Calculated properties

Ni₇Mn (Fm3̄m, cubic) (-2.25% isotropic strain within the (001) plane) was studied in MACE-MPA-0 (machine-learned potential), where its softest optical mode frequency at q = 0 (negative if unstable) equals 117.4 cm⁻¹.